Computed values

Crystal  Space group  Case  Theory  Relative change in volume ΔV/V_0 [%]
Cu3Ni3Sn2  R3m  at 3 gigapascals  r2SCAN  -1.819